r2SCAN+rVV10 predicts that the band of the rock of CH3 bonded to C (mixed with the C-C stretch of CH3 bonded to C; rock of CH3 bonded to N; the 2nd highest in wavenumber of 4 such; 5 modes per cell) at the reacting site after the step Hf(NEtMe)4 → Hf(NEtMe)3* + NEtMe* on clean p(2×2)-reconstructed Si(100) surface with asymmetric dimers (1.2 nm² per periodic cell) (remark: not checked against measurements; this method's intensities are noisy on Si and Ge, and weak ones by twofold or more; the product may have lower forms) has an absolute IR intensity A per cell (E-field perpendicular to the surface) of 6.2 km/mol.
r2SCAN+rVV10 gives the band of the Si-H stretch of SiH3 bonded to O (the higher in wavenumber of 2 such; one mode per cell) at the reacting site before the step O-H* + O-SiH3* → (O)2SiH2* + H2 (earlier: SiH3(NiPr2) binds at O-H and loses NiPr2 as HNiPr2) on amorphous SiO₂ with 4.1 OH/nm² (1.5 nm² per periodic cell) (remark: not checked against measurements; one small patch, and a learned potential made the glass) an absolute IR intensity A per cell (E-field perpendicular to the surface) of 3.9 km/mol.